{"formula": "zinc-blende AlP", "sg": "F-43m", "case": "interstitial Mg, charge +2, no free-carrier scattering", "xc": "HSE06 (partly with r2SCAN force constants) + T-matrix and Boltzmann transport", "remark": "the same calculation in r2SCAN missed its lab check on dopants that give free carriers; the defect's scattering is probably a little low", "threshold defect concentration (10% decrease in lattice thermal conductivity κ_lat, 300 K) [cm⁻³]": 1.1e+19, "threshold defect concentration (50% decrease in lattice thermal conductivity κ_lat, 300 K) [cm⁻³]": 1.8e+20}
{"formula": "gaseous IrCp(CO)(PMe3)", "case": "name: carbonyl(cyclopentadienyl)(trimethylphosphine)iridium", "xc": "G0W0@ωB97X-D3(BJ)//ωB97X-D3(BJ)", "remark": "not checked against measurements", "vertical ionization energy from occupied level 19 (counted from the HOMO, degenerate levels as one) [eV]": 17.7, "vertical ionization energy from occupied level 20 (counted from the HOMO, degenerate levels as one) [eV]": 17.9, "vertical ionization energy from occupied level 21 (counted from the HOMO, degenerate levels as one) [eV]": 18.3, "vertical ionization energy from occupied level 22 (counted from the HOMO, degenerate levels as one) [eV]": 22.5, "vertical ionization energy from occupied level 23 (counted from the HOMO, degenerate levels as one) [eV]": 22.7, "vertical ionization energy from occupied level 24 (counted from the HOMO, degenerate levels as one) [eV]": 24.6}
{"formula": "dissociation of adsorbed AlH(CH₃)₂ into adsorbed Al(CH₃)₂ and H on Al/Ir-terminated IrAl(110) with 9.8 preadsorbed F atoms per nm²", "case": "A = 1.02 nm²", "xc": "harmonic transition-state theory on optB88-vdW//rev-vdW-DF2", "remark": "the same calculation in rev-vdW-DF2 missed its lab check on clean surfaces' barriers; the surface itself rearranges; an adsorbed state may be short-lived; the layer has a lower arrangement that the search missed; the saddle has no imaginary mode on a rigid slab; the layer rearranges into a higher form than its reference, and a lower one may exist; the search may have missed a lower arrangement of the layer; may include a further rebuilding of the surface", "base-10 logarithm of the per-site reverse rate constant in s⁻¹ at 300 °C and unit coverages": 7.6}
{"formula": "the first transition state in the aqueous cleavage of the Si-O bond of Si(C6H5)(OH)2-OSiH3 (a cluster model of a low-k film or a silane's monolayer) by HF", "case": "3 further explicit waters, etchant at 1 mol/L, associative path; at this point: Si-F forms", "xc": "B3LYP-D4/C-PCM", "distance between the central Si and the leaving O [Å]": 1.690, "unsigned wavenumber of the imaginary mode [cm^-1]": 158, "silicon–fluorine separation along the forming bond [Å]": 2.167, "entering group–reaction centre–leaving group angle [degrees]": 175}
{"formula": "the aqueous cleavage of the Si-F bond of Si(OH)3-F by water", "case": "6 further explicit waters, in pure water, associative path", "xc": "LC-ωPBE-D3(BJ)/SMD//B3LYP-D4", "remark": "this method missed its lab check; the change with temperature is unreliable", "base-10 logarithm of the per-bond Eyring rate (s⁻¹) in neat water at 80 °C": 1.6, "base-10 logarithm of the per-bond Eyring rate (s⁻¹) in neat water at 160 °C": 1.7}
{"formula": "β-Ga₂O₃", "case": "substitutional Ca on the Ga site paired with a vacant O site, with the O site 3-coordinated by Ga (⟨d⟩ = 1.91 Å) and the Ga site 6-coordinated by O (⟨d⟩ = 2.00 Å), net spin moment 1 μ_B at q = +2, 0 μ_B at q = +1, q = +2 metastable", "xc": "r2SCAN meta-GGA", "remark": "one charge would lose its carrier to a band; from an extrapolated curve; such values missed their lab check", "lattice relaxation energy in charge state +2, starting from the relaxed structure of charge state +1 [eV]": 0.36, "electron–phonon coupling strength (Huang–Rhys factor) in charge state +2, from the geometry of charge state +1": 6.2}
{"formula": "interstitial O near the HfO₂/GaN(0001) interface", "case": "5.4 Å into the GaN from interface 2, the N face, (000-1), of GaN against HfO2, bonded to 4 Ga at charge +2, bonded to 2 Ga + 1 N at charge 0", "xc": "HSE06 hybrid DFT", "remark": "one site in one model; a metastable level; includes a wider rearrangement of the stack; the defect moves or rebonds away from this site; this method missed its lab check", "defect transition level above the valence band of GaN for charge +2 → +1, without lattice relaxation after the transition [eV]": 2.38, "structural relaxation energy after vertical charging, q = +2 to q = +1 [eV]": 0.87, "defect transition level above the valence band of GaN for charge +1 → +2, without lattice relaxation after the transition [eV]": 0.66, "structural relaxation energy after vertical charging, q = +1 to q = +2 [eV]": 0.85, "ΔQ = (Σ m_i ΔR_i²)^½ between charge states +2 and +1 [amu^½ Å]": 2.4}
{"formula": "SiH₃N(CH₃)₂ + CH₃C(O)OH → SiH₃OC(CH₃)(O) + HN(CH₃)₂ (gas-phase protonolysis)", "xc": "transition-state theory with Eckart tunneling on r2SCAN-D4//ωB97X-D3(BJ)", "remark": "the same calculation in ωB97M-V missed its lab check on rates; overstated, as the saddle lies below the reactants", "log10 k_HPL at 100 °C (k in cm³/molecule/s)": -10.8, "log10 k_HPL at 200 °C (k in cm³/molecule/s)": -11.8, "log10 k_HPL at 300 °C (k in cm³/molecule/s)": -12.4, "log10 k_HPL at 400 °C (k in cm³/molecule/s)": -12.8}